Computed values

With MACE-MPA-0 (machine-learned potential), we obtain for NiCo2Fe2 (space group I4mm) a lowest ω_opt(Γ) (< 0 if imaginary) of 156.4 1/cm.

With vdW-DF-cx, we obtain for AlB2-type Zn2Sc (at 3 GPa) a lowest ω_opt(Γ) (< 0 if imaginary) of 156.5 1/cm.

Calculations on MoTi (space group Cmmm) with optB88-vdW yield a lowest ω_opt(Γ) (< 0 if imaginary) of 169.7 1/cm.

Calculations on HfZr2TiSi4 (space group Pmm2) with MACE-MPA-0 (machine-learned potential) yield a lowest ω_opt(Γ) (< 0 if imaginary) of 52.48 1/cm.